- shorted AlN thin-film capacitor (wurtzite structure, (0001) orientation) with WN(0001) electrodes terminated by nitrogen, t = 8 cation planes, WN (NiAs type) strained to film, abrupt, single-domain, planes numbered along +P: r2SCAN+rVV10 (remark: not checked against measurements; an electrode reconstructed) Fermi-level density of states of cation layer 7 0.0027 per eV per cation, Fermi-level density of states of cation layer 8 0.0034 per eV per cation
- a shorted capacitor of tetragonal (P4mm) PbTiO3 (001) between Pt(001) electrodes, 17 cation planes thick, ending in PbO, fcc Pt strained to fit the film, single domain, with Ba in place of all the outermost cations at its top interface, polarized away from the top interface, planes counted from the interface that the polarization points away from: r2SCAN+rVV10 (remark: not checked against measurements; an interface reacted) Fermi-level density of states of cation layer 7 3.8e-07 per eV per cation, Fermi-level density of states of cation layer 8 4e-07 per eV per cation, Fermi-level density of states of cation layer 9 4.2e-07 per eV per cation, Fermi-level density of states of cation layer 10 1.4e-06 per eV per cation, Fermi-level density of states of cation layer 11 4.5e-06 per eV per cation, Fermi-level density of states of cation layer 12 2.3e-05 per eV per cation
- wurtzite Al$_{0.75}$Sc$_{0.25}$N(0001) capacitor with Hf(0001) electrodes under short-circuit boundary conditions, 8 cation planes thick, ordered alloy with zigzag chains of the rarer cation, hcp Hf strained to fit the film, single domain, planes counted from the interface that the polarization points away from: r2SCAN+rVV10 (remark: not checked against measurements; an interface reacted) Fermi-level density of states of cation layer 7 0.0078 per eV per cation, Fermi-level density of states of cation layer 8 0.044 per eV per cation
- a shorted capacitor of wurtzite AlN (0001) between Ti-ended TiC(111) electrodes, 8 cation planes thick, rock-salt TiC strained to fit the film, abrupt single-domain model, planes counted from the interface that the polarization points away from: r2SCAN+rVV10 (remark: not checked against measurements) Fermi-level density of states of cation layer 7 0.0028 per eV per cation, Fermi-level density of states of cation layer 8 0.0056 per eV per cation
- a shorted capacitor of tetragonal (P4mm) BaTiO3 (001) between SrO-ended SrVO3(001) electrodes, 17 cation planes thick, ending in TiO2, cubic perovskite SrVO3 strained to fit the film, abrupt single-domain model, planes counted from the interface that the polarization points away from: r2SCAN+rVV10 (remark: not checked against measurements) Fermi-level density of states of cation layer 7 0.00072 per eV per cation, Fermi-level density of states of cation layer 8 3.5e-05 per eV per cation, Fermi-level density of states of cation layer 9 0.0047 per eV per cation, Fermi-level density of states of cation layer 10 0.00019 per eV per cation, Fermi-level density of states of cation layer 11 0.026 per eV per cation, Fermi-level density of states of cation layer 12 0.00077 per eV per cation
- wurtzite GaN(0001) capacitor with Ti(0001) electrodes under short-circuit boundary conditions, 8 cation planes thick, hcp Ti strained to fit the film, single domain, planes counted from the interface that the polarization points away from: r2SCAN+rVV10 (remark: not checked against measurements; an electrode reconstructed; an interface reacted) Fermi-level density of states of cation layer 7 0.026 per eV per cation, Fermi-level density of states of cation layer 8 0.14 per eV per cation
- short-circuited TiN(111)/Al$_{0.67}$Sc$_{0.33}$N(0001)/TiN(111) capacitor with a wurtzite film and Ti-terminated electrodes, 8 cation planes thick, ordered alloy with zigzag chains of the rarer cation, at +1% biaxial strain, rock-salt TiN strained to fit the film, abrupt single-domain model, planes counted from the interface that the polarization points away from: r2SCAN+rVV10 (remark: not checked against measurements) Fermi-level density of states of cation layer 7 0.0063 per eV per cation, Fermi-level density of states of cation layer 8 0.020 per eV per cation
- short-circuited CoSi$_2$(111)/Al$_{0.75}$Y$_{0.25}$N(0001)/CoSi$_2$(111) capacitor with a wurtzite film and Si-terminated electrodes, 8 cation planes thick, ordered alloy with zigzag chains of the rarer cation, fluorite-type CoSi2 strained to fit the film, abrupt single-domain model, planes counted from the interface that the polarization points away from: r2SCAN+rVV10 (remark: not checked against measurements; an electrode reconstructed) Fermi-level density of states of cation layer 7 0.0040 per eV per cation, Fermi-level density of states of cation layer 8 0.037 per eV per cation